Calculated properties

| compound | symmetry | case | theory | remark | result |
|---|---|---|---|---|---|
| NiO (nickel oxide) | R-3m | Hf_Ni defect, site fraction 1/14 | DFT (PBEsol) | doubtful | substitutional energy -4.83 eV |
| Ba3NiN2O | P4/mmm | - | B3LYP | - | calculated widest DOS gap near the Fermi level E_F 1.823 eV; calculated highest occupied to lowest unoccupied eigenvalue gap 1.823 eV; largest single-site spin moment (m_max) 1.111 μ_B |
| Sc2InAlN4 (scandium indium aluminum nitride) | P4mm | Pb_Sc defect (site 2 of 2), site fraction 1/8 | AK13 | doubtful: the moment doesn't fit the electron count, so bands are partly filled on this k-mesh | net spin magnetisation per cell 0.749 μ_B; largest single-site spin moment (m_max) 0.193 μ_B |
| CaMg2Pd9 | P4/mmm | In substituting for Mg, 1 in 4 | PET-OMat-S (machine-learned potential) | - | substitutional energy 0.17 eV |
| RuRh4Al5 | P4/mmm | - | PET-MAD-S 1.6 (machine-learned potential) | - | Hill shear modulus 115.6 GPa; Young's modulus (Voigt–Reuss–Hill average) 285.8 GPa; elastic stiffness coefficient c11 327.4 GPa; elastic stiffness coefficient c12 111.3 GPa; elastic stiffness coefficient c13 102.0 GPa; elastic stiffness coefficient c33 339.7 GPa |
| LaCuS2 | Pnma | (100) surface, 7.2 Å film | vdW-DF-C09 | - | electron affinity 3.09 eV |
| Nb2CoSi2 | C2/m | - | r2SCAN+rVV10 | - | heat of formation -0.68 eV/atom |
| SnGe4Se3Te2 | Cm | - | DFT (PBEsol) | - | a 7.053 Å; cell length b 4.072 Å; lattice parameter c 17.21 Å |
| Mg-Hf-In compound Mg3HfIn4 | C2/m | Zn_In defect, site fraction 1/16 | r2SCAN meta-GGA | - | substitutional energy 0.10 eV |
| MgCd4Zn3O8 (magnesium cadmium zinc oxide) | P3m1 | V_Zn^0 defect (site 1 of 3), 48-atom simulation cell | DFT (PBEsol) | doubtful: the moment doesn't fit the electron count, so bands are partly filled on this k-mesh | net spin magnetisation per cell 1.702 μ_B; largest single-site spin moment (m_max) 0.277 μ_B |
| Ag2CdZn3Ga2S8 | P1 | Cu_Zn defect (site 3 of 3), site fraction 1/6 | DFT (PBEsol) | - | a 6.378 Å; cell length b 6.616 Å; lattice parameter c 7.791 Å; ⟨d_NN⟩ (dopant site, 4-fold coordination) 2.256 Å; change in cell volume per atom -0.817 % |
| Ni-Au-In compound NiAuIn4 | P4/mmm | - | DFT (PBEsol) | - | lowest ω_opt(Γ) (< 0 if imaginary) 76.15 cm-1 |